DFT results

With PBEsol on r2SCAN geometries, we obtain for the recoil ejection of Hf from the surface of hydroxylated monoclinic HfO₂(1̄11) with 2.3 terminal OH and 2.3 bridging OH per nm² (kick along the outward normal to the Hf atom, which has 6 Hf-O bonds to the surface and lies 2.28 Å below the highest atom, 1.31 nm² cell at 0 K) (remark: not checked against measurements) an energy to remove a neutral Hf atom to infinity without relaxation of 24.55 eV.